DFT results

| compound | system | functional | remark | carbon-13 contact hyperfine coupling [MHz] | b(¹³C) (where A∥ = a + 2b) [MHz] | spin density integrated over the atom's Voronoi cell [electrons] | site-projected net spin of s character (PAW sphere) [electrons] | local p-channel spin population (PAW-sphere projection) [electrons] |
|---|---|---|---|---|---|---|---|---|
| 4H-carborundum | substitutional Au on the Si site (Au_Si), 4H polytype, charge -1, spin 1, on the hexagonal site of Si, about Cs symmetry, nucleus: C with 4 Si at 1.87 to 1.89 Å, 4.78 Å from the atom with the most spin, mean of 2 alike | DFT-HSE06 | the ground state is unsure | 8.60 | 1.69 | 0.031 | 0.003 | 0.018 |